Calculated properties

α-quartz SiO2(10-10) with 7.6 vicinal silanols per nm², band of the bend of OH bonded to Si (mixed with the motion of the slab's own bonds; 10 modes per cell), 1.3 nm² cell by rev-vdW-DF2 (remark: not checked against measurements) → infrared intensity (per cell, field normal to the surface) 370 km/mol
Si(001)-(2×1) surface terminated with hydrogen except at the reaction site, band of the antisymmetric B-H stretch of BH2 bonded to two Si (one mode per cell) at the reacting site after the step B2H6(g) → BH3* + BH3(g) (at the two atoms of one dimer (bare Si and bare Si)), 2.4 nm² cell by r²SCAN+rVV10 (remark: not checked against measurements; this method's intensities are noisy on Si and Ge, and weak ones by twofold or more; the product may have lower forms) → infrared intensity (per cell, field normal to the surface) 0.2 km/mol